crystal & space group & system & theory & remark & result \\
\hline
aqueous [Sc(HO2)2(H2O)4]⁺ & - & distorted dodecahedral, singlet, ligand bound by 2 O and 2 OH, protonated at coordinated O ×2; ligand, in any protonation state: peroxide & ωB97M-V/SMD//B3LYP-D4 with no outer waters & - & lowest Wiberg bond order from Sc to the ligand's O 0.55; highest Wiberg bond order from Sc to the ligand's O 0.56; lowest Wiberg bond order from Sc to the ligand's OH 0.26; highest Wiberg bond order from Sc to the ligand's OH 0.27; smallest Sc–O(water) Wiberg bond index (WBI) 0.28; maximum Sc–OH₂ Wiberg bond index 0.29 \\
isolated system of one neutral nitrogen atom and one neutral mercury atom & - & lowest electronic state found, positive if the Hg end is positive & scalar-relativistic r2SCAN & - & dipole moment with the atoms 0.2 Å apart 0.22 D; dipole moment with the atoms 0.25 Å apart 1.34 D; dipole moment with the atoms 0.3 Å apart 1.13 D; dipole moment with the atoms 0.35 Å apart 0.69 D; dipole moment with the atoms 0.4 Å apart 0.16 D; dipole moment with the atoms 0.45 Å apart -0.30 D \\
CaF2-type Al₂Pt & - & (111) top surface, current along [10-1], single crystal with fully diffuse surfaces & r2SCAN + a Boltzmann size-effect model & not checked against measurements; its bulk resistivity comes from a calculation that missed its lab check & thin-film resistivity at 295 K and 5 nm thickness 15.3 μΩ cm; thin-film resistivity at 295 K and 10 nm thickness 11.0 μΩ cm; thin-film resistivity at 295 K and 20 nm thickness 8.73 μΩ cm \\
amorphous Ta₂O₅ with a surface OH density of 4.7 nm⁻² & - & Cl atom (in Cl2HHfO; bonded to Hf; accepting an H bond from O; one of 2 alike) of the adsorbed product of the step O-HfCl3* + H2O → O-HfCl2(OH)* + HCl (earlier: HfCl4 binds at O-H and loses Cl as HCl), coverage 0.79 per nm² & HSE06 ΔSCF on r2SCAN+rVV10 geometries & not checked against measurements; one small patch, and a learned potential made the glass; the surface is metastable, as it has a lower form; the product may have lower forms & Cl 2p3/2 binding energy shift relative to Cl bonded to Hf in gas-phase HfCl₄ -3.06 eV \\
near-interface N vacancy in Al₂O₃/GaN(0001) & - & 3.5 Å into the GaN from interface 2, the N face, (000-1), of GaN against Al2O3, at a site bonded to 4 Ga & HSE06 & one site in one model & total spin magnetic moment (q = -1) 0.00 Bohr magnetons; shortest Ga···Ga separation across the vacancy, charge state -1 2.67 Å \\
NiSi & Pnma & freestanding 3 nm thick membrane with (010) surface orientation, made, 18 atomic layers & r²SCAN & - & relaxed interlayer distance between layers 1 and 2 from the top 1.569 Å; relaxed interlayer distance between layers 2 and 3 from the top 1.673 Å; relaxed interlayer distance between layers 3 and 4 from the top 1.662 Å \\
polar orthorhombic (Pca21) ZrO2 with N on 3.12% of the anion sites and compensating vacancies on 1.56% of the O sites & - & (001) film at +2% biaxial strain, Zr32O61N2 cell, single domain, axis 1 the long one and 3 along the polarization as counted from fluorite & r2SCAN+rVV10 & not checked against measurements & elastic stiffness C11 269 GPa; elastic stiffness C22 359 GPa; elastic stiffness C33 355 GPa; elastic stiffness C23 112 GPa; elastic stiffness C13 79 GPa; elastic stiffness C12 83 GPa \\
gas-phase reaction PH2(NiPr2) → PH2 + NiPr2 & - & - & a collision-limit estimate on r2SCAN-D4//PBE0-D3(BJ) & not checked against measurements & upper bound on log10(k∞/s⁻¹) at 200 °C -6.8; upper bound on log10(k∞/s⁻¹) at 300 °C -2.3; upper bound on log10(k∞/s⁻¹) at 400 °C 0.9 \\
gaseous [CuH]2 & - & name: copper monohydride dimer & binary-encounter-Bethe (BEB) theory on Hartree-Fock orbitals with an ωB97M-V threshold & not checked against measurements; its ionization threshold is unsure; Hartree-Fock's electronic state may differ from DFT's & maximum total electron-impact ionization cross section 7.32 Å²; electron energy at the peak of the ionisation cross section 108 eV \\
SnTi₂C MAX phase & P6₃/mmc & - & LAK & not checked against measurements & ballistic conductance per unit area across the (0001) plane 0.325 ×10¹⁵ S/m²; ballistic conductance per unit area across the (101̄0) plane 0.645 ×10¹⁵ S/m²; ballistic conductance per unit area across the (112̄0) plane 0.648 ×10¹⁵ S/m²; ballistic conductance per unit area across the (101̄1) plane 0.648 ×10¹⁵ S/m²; average Sharvin conductance per unit area over all plane orientations 0.578 ×10¹⁵ S/m² \\
beta-ZrF₄ (100) & - & reaction Zr(HCOO)* + 3 F* → Zr vacancy + ZrF3(HCOO)(g) at a top Zr atom (originally bonded to 6 F), 1.54 nm² cell & ωB97M-V//r2SCAN+rVV10 & not checked against measurements & energy required for desorption of the etch product 4.23 eV \\
ordered Hf₀.₅Zr₀.₅O₂ & Pc & V_O, polar orthorhombic phase, Hf and Zr in alternate (001) planes, charge 0, on the O site with 2 Hf at 2.12 to 2.24 Å and 2 Zr at 2.15 to 2.26 Å, atom: Hf with 6 O at 2.05 to 2.22 Å, 2.1 Å from the defect & PBEsol ΔSCF on r2SCAN geometries & such values missed their lab check, which had only other elements; the frozen core may make Hf's shifts 10 to 20% too large & Hf 4f core-level shift (CLS) referenced to the ideal bulk crystal -0.39 eV \\
wurtzite GaN with Mg on 12.5% of the cation sites and Zr on 12.5% of the cation sites & - & stress-free, one quasi-random Ga36Mg6Zr6N48 cell & PBEsol & not checked against measurements & a-axis lattice constant 3.266 Å; lattice constant c 5.202 Å \\
clean strained Si(001)-(2×1), ε_∥ = −1.5% & - & reaction In (second layer) + Si (top layer) → In (top layer) + Si (second layer) (direct exchange between the top two layers; the two bonded atoms swap places directly, with no adatom or vacancy to help), 2.29 nm² cell & transition-state theory on r2SCAN+rVV10 & not checked against measurements; the surface rearranged as it relaxed & common logarithm of the reaction rate constant over the barrier (s⁻¹) at T = 400 °C 6.9; common logarithm of the reaction rate constant over the barrier (s⁻¹) at T = 600 °C 8.4; common logarithm of the reaction rate constant over the barrier (s⁻¹) at T = 800 °C 9.3; common logarithm of the reaction rate constant over the barrier (s⁻¹) at T = 1000 °C 10.0 \\
gaseous SnH3(OMe) & - & name: trihydrido(methoxo)tin & ωB97M-V//ωB97X-D3(BJ) & not checked against measurements & vertical ionization energy 9.82 eV; adiabatic ionization energy (AIE) 9.13 eV \\
single lithium adatom on an unsupported perfect monolayer of h-BN & - & - & rev-vdW-DF2 on r2SCAN+rVV10 geometries & not checked against measurements & energy barrier for passing through the monolayer from the landing site 6.71 eV \\
OH-terminated amorphous HfO₂ (6.7 OH nm⁻²) & - & tetrakis(dimethylamido)hafnium adsorbed on a full inhibitor layer of 1,2,4-triazole (bound by triazole + OH* → C2H2N3* + H2O; 4.2 per nm²), less one molecule per cell,, 1.19 nm² cell & transition-state theory on HSE06-D3(BJ)//r2SCAN+rVV10 & not checked against measurements; one patch of a glass that a learned potential made; with estimated vibrations & 150 °C rate constant for desorption as the intact molecule, as log10(k/s⁻¹) 12.6 \\
Cu(111) (clean surface) & - & reaction Si(nPr)Cl3 → Si(nPr)Cl2* + Cl* (Si(nPr)Cl3 = trichloro(propyl)silane), 0.88 nm² cell & r2SCAN+rVV10 & this method missed its lab check on barriers & activation energy from the adsorbed state 0.87 eV; E_TS relative to the separated reactants 0.11 eV \\
amorphous InGaZnO4 with 6.9 OH per nm² & - & reacted Si2Cl6 (split into Cl5Si2 (on O) and Cl (on Ga)), coverage 0.86 per nm² & r2SCAN on r2SCAN+rVV10 geometries & one small patch, and a learned potential made the glass; the surface is metastable, as it has a lower form; other products may be lower & ΔE_vac (adsorbate-covered minus adsorbate-free surface) 0.66 eV \\
isolated system of one neutral potassium atom and one neutral nickel atom & - & lowest electronic state found, relative to the separate atoms & scalar-relativistic ωB97M-V & not checked against measurements & potential energy of interaction with the atoms 1.8 Å apart 1.373 eV; potential energy of interaction with the atoms 2 Å apart 0.339 eV; potential energy of interaction with the atoms 2.2 Å apart -0.543 eV \\
gas-phase ion-pair formation e⁻ + As(tBu)Cl2 → AsCl2⁻ + tBu⁺ + e⁻ & - & - & PBE0-D3(BJ)//ωB97X-D3(BJ) & not checked against measurements; a ground state's spin is unsure & E_th (thermochemical, 0 K) 7.43 eV \\
Al(CH₃)₂Cl + HCOOH → Al(HCOO)(CH₃)₂ + HCl (gas-phase protonolysis) & - & - & transition-state theory with Eckart tunneling on PBE0-D3(BJ)//ωB97X-D3(BJ) & the same calculation in ωB97M-V missed its lab check on rates; overstated, as the saddle lies below the reactants & log₁₀ of the rate coefficient in cm³ molecule⁻¹ s⁻¹ at 100 °C in the high-pressure limit -12.4; log₁₀ of the rate coefficient in cm³ molecule⁻¹ s⁻¹ at 200 °C in the high-pressure limit -12.7; log₁₀ of the rate coefficient in cm³ molecule⁻¹ s⁻¹ at 300 °C in the high-pressure limit -12.9; log₁₀ of the rate coefficient in cm³ molecule⁻¹ s⁻¹ at 400 °C in the high-pressure limit -13.0 \\
amorphous In-Ga-Zn oxide (In:Ga:Zn = 10:1:1) & - & O atom (bonded to 2 In and 1 Ga; 3.65 Å from the defect) at an O vacancy (charge +2; the missing O was bonded to 3 In; nearest metals In at 1.7 Å, In at 2.3 Å, In at 2.4 Å, In at 3.1 Å and In at 3.3 Å) & r²SCAN & not checked against measurements; a learned potential made the glass; includes a lasting rearrangement of the glass; without the cell's charged background, about 0.2 eV higher per unit of positive charge; with the core hole its sign may differ & ΔE_B(O 1s, initial state) with respect to the pristine-film O average -0.17 eV; initial-state O 1s core-level shift (CLS) from the same atom's binding energy in the pristine structure -0.34 eV \\
wurtzite BeO & P63mc & Li on Be's site, in its lowest form at each charge & HSEsol & not checked against measurements & (-1/0) acceptor level above the valence band 0.83 eV; pressure coefficient of the (0/-1) transition level relative to the valence band maximum -2 meV/GPa; pressure coefficient of the depth of the (0/-1) charge transition level below the conduction band edge 52 meV/GPa \\